hybrid DFT (HSE06) run on BN in #216, substitutional C on the N site, charge 0, spin 1/2, about C3v symmetry, nucleus: C with 4 B at 1.56 to 1.74 Å, part of the defect and with the most spin finished: smallest-magnitude principal component of the carbon-13 HFC tensor = -31.0 MHz, intermediate-magnitude principal value of the ¹³C hyperfine tensor = -31.0 MHz, largest-magnitude principal component of the carbon-13 HFC tensor = 100 MHz, core-polarization contribution to the ¹³C isotropic hyperfine coupling constant = -48.1 MHz
ωB97M-V//ωB97X-D3(BJ) run on gas-phase dissociation TiMeCl⁻ → TiCl + CH3⁻ (remark: not checked against measurements; a ground state's spin is unsure) finished: E_diss at 0 K = 3.67 eV
harmonic transition-state theory on RPBE//rev-vdW-DF2 run on the reaction Al(CH3)3Cl* + RuCl(CO)3* → Ru(CH3)Cl(CO)3* + Al(CH3)2Cl* on Ru(0001) (remark: close to its periodic image, so may depend on the cell's size; the barrier may be far too high, as the path may not begin at the reactant's lowest pose; the path may not begin at the reactant's pose; only an estimate, as no saddle converged) finished: log10 of the backward rate constant in site⁻¹ s⁻¹ at 300 °C and unit coverages = 1.6
r²SCAN+rVV10 run on COS on a clean silicon (100) surface, p(2×2) reconstruction with asymmetric (buckled) dimers, adsorbed as the whole molecule, 0.85 per square nanometre (remark: this method missed its lab check; partly dissociated, with a bond stretched by over 18%) finished: adsorption energy E_ads (negative = exothermic) = -1.87 eV
DFT (r2SCAN) run on the Ru adatom on Al-terminated Os2Al3-type Ru2Al3(001), ideal cut, lowest-energy termination (remark: not checked against measurements; uses lower magnetic states in which it wasn't relaxed) finished: attempt frequency ν_0 from Vineyard's formula = 1.9 THz, magnitude of the imaginary frequency at the saddle point = 2.4 THz
a collision-limit estimate on ωB97M-V//PBE0-D3(BJ) run on the gas-phase reaction [ZnCl2]2 → 2 ZnCl2 (remark: not checked against measurements) finished: upper bound on log10(k∞/s⁻¹) at 200 °C = 7.1, upper bound on log10(k∞/s⁻¹) at 300 °C = 8.7, upper bound on log10(k∞/s⁻¹) at 400 °C = 9.9
DFT (r2SCAN) run on amorphous InGaZnO4, O atom (bonded to 1 In and 3 Zn; 3.05 Å from the defect) at interstitial H (charge -1; as H on metal; nearest metals Zn at 1.7 Å, Zn at 1.7 Å, Ga at 2.2 Å, In at 2.8 Å and In at 3.0 Å) (remark: not checked against measurements; a learned potential made the glass; usually not the lowest form at this charge; without the cell's charged background, about 0.2 eV higher per unit of positive charge; with the core hole its sign may differ) finished: initial-state contribution to the O 1s binding energy shift from the average over O atoms in the defect-free film = 0.11 eV, initial-state O 1s core-level binding energy shift relative to the same atom in the defect-free structure = 0.01 eV
DFT (r2SCAN) run on amorphous Ga2O3, Ga atom (bonded to 5 O; to 4 O without the defect; 3.92 Å from the defect) at interstitial H (charge -1; as H on metal; nearest metals Ga at 1.6 Å, Ga at 1.9 Å, Ga at 2.8 Å, Ga at 2.9 Å and Ga at 2.9 Å) (remark: such values missed their lab check; a learned potential made the glass; usually not the lowest form at this charge) finished: C_Q (e²qQ/h) of ⁷¹Ga = -10.5 MHz, quadrupole asymmetry parameter η = 0.77